compound & case & functional & remark & result \\
\hline
clean TiN(100) slab & surface Ti atom (bonded to 5 N, and to P of the adsorbate; 0.1 Å below the adsorbate-free surface's top heavy atom) beside reacted PCl3 (split into Cl2P (on Ti) and Cl (on Ti)), adsorbed at an areal density of 0.86/nm² & r2SCAN ΔSCF on r2SCAN+rVV10 geometries & its lab check passed, but had no case like this; other products may be lower & ΔE_B(Ti 2p3/2) relative to the substrate line 0.05 eV; initial-state Ti 2p3/2 chemical shift referenced to the substrate signal 0.03 eV; ΔBE_final(Ti 2p3/2) vs. substrate peak 0.02 eV \\
bare anatase TiO2(101) & surface Ti atom (bonded to 5 O, and to O of the adsorbate; 0.7 Å below the adsorbate-free surface's top heavy atom) beside intact adsorbed H2O2, coverage 0.86 per nm² & HSE06 ΔSCF on r2SCAN+rVV10 geometries & less sure for a transition metal in a compound & ΔE_B(Ti 2p3/2) relative to the substrate line 0.00 eV \\